Formula, Symmetry, Case, Method, Result
Ba2LaN2, #12, -, rev-vdW-DF2, average DOS within approximately ±0.4 eV of the Fermi level 0.349 states/eV per atom
CuAlSe2, R3m, "Cd substituting for Al, 1 in 7", MS1, average DOS within approximately ±0.4 eV of the Fermi level 0.155 states/eV per atom
FeRhNi6, P-6m2, "neutral Ni vacancy (site 1 of 2), 24-atom cell", r²SCAN, average DOS within approximately ±0.4 eV of the Fermi level 0.905 states/eV per atom; spin polarisation of the electronic states near the Fermi level -62.96 %; net spin magnetization integrated over the cell 25.49 μB; largest atomic spin magnetic moment 3.275 μB
Ru2NiAgAl6, #5, "zinc dopant on an aluminum site (site 4 of 6), 1 out of 18", vdW-DF, average DOS within approximately ±0.4 eV of the Fermi level 0.242 states/eV per atom